| formula | symmetry | case | theory | remark | result |
|---|---|---|---|---|---|
| W3ReS2Se6 | Pm | V_Se^0 defect (site 5 of 6), 24-atom supercell | r2SCAN+rVV10 | - | electronic density of states near the Fermi level (within about 0.4 eV) 0.153 states/eV per atom |
| Sr2Pt3NiAl4 | C222 | Hf_Sr defect, 1/6 substitution | HSE06 | - | electronic density of states near the Fermi level (within about 0.4 eV) 0.414 states/eV per atom |
| Ba2AgZn3 | Fmmm | Zn_i^0 defect, 24-atom supercell | r2SCAN | - | electronic density of states near the Fermi level (within about 0.4 eV) 0.685 states/eV per atom |
| Ti2NbPd | P4/mmm | (110) surface, 6.7 Å film | HSE06 | - | theoretical Eg 0.00 eV |
| LaIrPtSi2(1 0 0) slab | P4/nmm | 8.4 Å slab | r2SCAN | - | avg. NN distance rNN 2.538 Å; vertical distance between the film's topmost and bottommost nuclei 6.568 Å; min. internuclear distance 2.347 Å |
| Pb2CGe(11-20) slab | R3m | 6.1 Å slab | r2SCAN | - | work function φ 3.25 eV |
| BaPb3 | R-3m | - | optB88-vdW | - | electronic density of states near the Fermi level (within about 0.4 eV) 0.477 states/eV per atom |
| MgYRh2Sn2 | C2/m | - | r2SCAN | - | cell parameter a 7.696 Å; b lattice parameter 4.449 Å; c-axis length 7.036 Å; theoretical density 7.670 g/cm3; avg. NN distance rNN 2.758 Å; average distance from Sn to its 4 nearest neighbors 2.669 Å |
| Y3IrNi2Al3 | P31m | V_Al^0 defect, 27-atom supercell | r2SCAN | - | electronic density of states near the Fermi level (within about 0.4 eV) 0.713 states/eV per atom |
| Ta2WSe2Te4 | P3m1 | Br_Se defect (site 1 of 2), 1/8 substitution | HSE06 | doubtful: it includes the strain energy of another functional's geometry | substitutional energy 1.24 eV |
| CaCdFe2Ge4O12 | C2 | - | r2SCAN | doubtful | electronic density of states near the Fermi level (within about 0.4 eV) 0.120 states/eV per atom |
| Y8GaGe3Te4 | R-3m | V_Y^0 defect (next to 3 Ge and 3 Te), vs. pure elements, 32 atoms/cell | PBEsol | - | energy of formation 4.59 eV |